Computed values

- NaMnSi2O6 [C2/c]: r2SCAN+U free path beyond which half of the heat is carried at 300 K by the Boltzmann equation in r2SCAN+U 37.1 nm, share of the heat-carrying phonons' scattering that is by four-phonon collisions at 300 K by the Boltzmann equation in r2SCAN+U 9.3 %, share of the lattice thermal conductivity in r2SCAN+U at 300 K that is left in grains of 50 nm 59.6 %
- BiFeO4 [I41md]: r2SCAN+U free path beyond which half of the heat is carried at 300 K by the Boltzmann equation in r2SCAN+U 49.4 nm, share of the heat-carrying phonons' scattering that is by four-phonon collisions at 300 K by the Boltzmann equation in r2SCAN+U 3.8 %
- CuSrF4 [I4/mcm, No. 140]: r2SCAN+U free path beyond which half of the heat is carried at 300 K by the Boltzmann equation in r2SCAN+U 19.2 nm, share of the heat-carrying phonons' scattering that is by four-phonon collisions at 300 K by the Boltzmann equation in r2SCAN+U 15.7 %
- MnLaSbO6 [P312, No. 149]: r2SCAN+U free path beyond which half of the heat is carried at 300 K by the Boltzmann equation in r2SCAN+U 29.2 nm, share of the heat-carrying phonons' scattering that is by four-phonon collisions at 300 K by the Boltzmann equation in r2SCAN+U 5.0 %
- CrScAsO6 [Cc, No. 9]: r2SCAN+U free path beyond which half of the heat is carried at 300 K by the Boltzmann equation in r2SCAN+U 42.0 nm, share of the heat-carrying phonons' scattering that is by four-phonon collisions at 300 K by the Boltzmann equation in r2SCAN+U 2.9 %
- CrGaTeO6 [P42nm, No. 102]: r2SCAN+U free path beyond which half of the heat is carried at 300 K by the Boltzmann equation in r2SCAN+U 98.6 nm, share of the heat-carrying phonons' scattering that is by four-phonon collisions at 300 K by the Boltzmann equation in r2SCAN+U 3.0 %, rise in the lattice thermal conductivity in r2SCAN+U at 300 K with one isotope of each element 2.7 %
- V6Fe4Mn3O24 [P-1, No. 2]: r2SCAN+U free path beyond which half of the heat is carried at 300 K by the Boltzmann equation in r2SCAN+U 9.6 nm, share of the heat-carrying phonons' scattering that is by four-phonon collisions at 300 K by the Boltzmann equation in r2SCAN+U 14.2 %
- HfWO4 [I41/amd]: r2SCAN+U free path beyond which half of the heat is carried at 300 K by the Boltzmann equation in r2SCAN+U 24.2 nm, share of the heat-carrying phonons' scattering that is by four-phonon collisions at 300 K by the Boltzmann equation in r2SCAN+U 4.9 %
- La4Ni3O8 [I4/mmm]: r2SCAN+U free path beyond which half of the heat is carried at 300 K by the Boltzmann equation in r2SCAN+U 14.2 nm, share of the heat-carrying phonons' scattering that is by four-phonon collisions at 300 K by the Boltzmann equation in r2SCAN+U 9.4 %
- Sr2CuTeO6 (strontium copper tellurate) [I4/m, No. 87]: r2SCAN+U free path beyond which half of the heat is carried at 300 K by the Boltzmann equation in r2SCAN+U 11.6 nm, share of the heat-carrying phonons' scattering that is by four-phonon collisions at 300 K by the Boltzmann equation in r2SCAN+U 14.0 %
- Ta2Ni2Mg2O9 [P-3c1, No. 165]: r2SCAN+U free path beyond which half of the heat is carried at 300 K by the Boltzmann equation in r2SCAN+U 85.7 nm, share of the heat-carrying phonons' scattering that is by four-phonon collisions at 300 K by the Boltzmann equation in r2SCAN+U 4.0 %, share of the lattice thermal conductivity in r2SCAN+U at 300 K that is left in grains of 50 nm 43.2 %
- monoclinic sodium nickelate: r2SCAN+U free path beyond which half of the heat is carried at 300 K by the Boltzmann equation in r2SCAN+U 18.6 nm, share of the heat-carrying phonons' scattering that is by four-phonon collisions at 300 K by the Boltzmann equation in r2SCAN+U 7.8 %, rise in the lattice thermal conductivity in r2SCAN+U at 300 K with one isotope of each element 1.7 %
- perovskite TiYO3: r2SCAN+U free path beyond which half of the heat is carried at 300 K by the Boltzmann equation in r2SCAN+U 30.4 nm, share of the heat-carrying phonons' scattering that is by four-phonon collisions at 300 K by the Boltzmann equation in r2SCAN+U 5.7 %
- VZrO4 [P2/c, No. 13]: r2SCAN+U free path beyond which half of the heat is carried at 300 K by the Boltzmann equation in r2SCAN+U 25.5 nm, share of the heat-carrying phonons' scattering that is by four-phonon collisions at 300 K by the Boltzmann equation in r2SCAN+U 4.0 %
- MgMnO3 [R-3]: r2SCAN+U free path beyond which half of the heat is carried at 300 K by the Boltzmann equation in r2SCAN+U 59.3 nm, share of the heat-carrying phonons' scattering that is by four-phonon collisions at 300 K by the Boltzmann equation in r2SCAN+U 3.8 %
- VSnO4 [Cmmm, No. 65]: r2SCAN+U free path beyond which half of the heat is carried at 300 K by the Boltzmann equation in r2SCAN+U 33.6 nm, share of the heat-carrying phonons' scattering that is by four-phonon collisions at 300 K by the Boltzmann equation in r2SCAN+U 5.5 %
- MgNi2F6 [P-31m]: r2SCAN+U free path beyond which half of the heat is carried at 300 K by the Boltzmann equation in r2SCAN+U 23.0 nm, share of the heat-carrying phonons' scattering that is by four-phonon collisions at 300 K by the Boltzmann equation in r2SCAN+U 6.0 %
- MoSc3O6 [R-3, No. 148]: r2SCAN+U free path beyond which half of the heat is carried at 300 K by the Boltzmann equation in r2SCAN+U 64.1 nm, share of the heat-carrying phonons' scattering that is by four-phonon collisions at 300 K by the Boltzmann equation in r2SCAN+U 2.7 %
- orthorhombic gadolinium manganite: r2SCAN+U free path beyond which half of the heat is carried at 300 K by the Boltzmann equation in r2SCAN+U 36.7 nm, share of the heat-carrying phonons' scattering that is by four-phonon collisions at 300 K by the Boltzmann equation in r2SCAN+U 6.0 %
- GdVO4 (gadolinium vanadate) [I41/amd, No. 141]: r2SCAN+U free path beyond which half of the heat is carried at 300 K by the Boltzmann equation in r2SCAN+U 38.6 nm, share of the heat-carrying phonons' scattering that is by four-phonon collisions at 300 K by the Boltzmann equation in r2SCAN+U 6.6 %
- Na2Mn3O7 [P-1]: r2SCAN+U free path beyond which half of the heat is carried at 300 K by the Boltzmann equation in r2SCAN+U 49.8 nm, share of the heat-carrying phonons' scattering that is by four-phonon collisions at 300 K by the Boltzmann equation in r2SCAN+U 7.4 %
- Fe2B2O5 [P-1]: r2SCAN+U free path beyond which half of the heat is carried at 300 K by the Boltzmann equation in r2SCAN+U 22.4 nm, share of the heat-carrying phonons' scattering that is by four-phonon collisions at 300 K by the Boltzmann equation in r2SCAN+U 11.5 %
- V2CoMg2O8 [Cmce, No. 64]: r2SCAN+U free path beyond which half of the heat is carried at 300 K by the Boltzmann equation in r2SCAN+U 46.4 nm, share of the heat-carrying phonons' scattering that is by four-phonon collisions at 300 K by the Boltzmann equation in r2SCAN+U 4.0 %
- NiBi2O6 [P42/mnm, No. 136]: r2SCAN+U free path beyond which half of the heat is carried at 300 K by the Boltzmann equation in r2SCAN+U 52.5 nm, share of the heat-carrying phonons' scattering that is by four-phonon collisions at 300 K by the Boltzmann equation in r2SCAN+U 7.0 %